Computed values

Q: What does r2SCAN+rVV10//rev-vdW-DF2 give for CH$_3$CH$_2$I* → C$_2$H$_5$* + I* on Ir(111) precovered with 2.9 PF$_3$/nm² (1.03 nm² cell) (remark: the same calculation in rev-vdW-DF2 missed its lab check on clean surfaces' barriers)?
A: The activation barrier relative to the adsorbed reactant is 0.61 eV, the E$_a$,rev (from separately adsorbed products) is 2.00 eV and the coverage-induced shift of the transition-state energy from its clean-surface value, both relative to the gas phase is 0.40 eV.

Q: What does r2SCAN+rVV10 give for the reaction Si-N + HCl → Si-Cl + H-N of one molecule with one Si-N bond in amorphous Hf2Si2O5N2 (at one 1.7 Å bond picked for a low transition state, with the attacked Si bonded to 3 O and 1 N, and the leaving N to 2 Si and 2 Hf at angles of 88°, 121° and 142° to the bond) (remark: a learned potential made the glass; the highest of 2 saddles; the attacked bond doesn't fully break)?
A: The ZPE correction to the TS energy (relative to the gas-phase molecule and the empty glass) is 0.00 eV.

Task: estimate the DFT-r2SCAN result for an In atom (bonded to 4 O; 3.52 Å from the defect) at an O vacancy with one H 2.5 Å away (charge +1; as H on metal; the missing O was bonded to 3 Ga; the metals nearest to the vacant site are Ga at 1.8 Å, Ga at 2.2 Å, Ga at 2.3 Å, Zn at 2.8 Å and Ga at 3.1 Å) in amorphous In-Ga-Zn oxide (In:Ga:Zn = 1:4:1) (remark: such values missed their lab check, which had only other elements; a learned potential made the glass).
Answer: C_Q(¹¹⁵In) -211 MHz and quadrupolar asymmetry 0.16

Task: estimate the DFT-HSE06 result for Pb on Mg's site in MgO [Fm-3m] (charge +1, spin 1/2, about Oh symmetry, nucleus: Mg with 6 O at 2.06 to 2.16 Å, 3.06 Å from the atom with the most spin, mean of 12 alike) (remark: the isotropic part lacks core polarization).
Answer: ²⁵Mg isotropic hyperfine coupling constant 0.61 MHz and ²⁵Mg axial hyperfine parameter b (A∥ = a + 2b) -0.06 MHz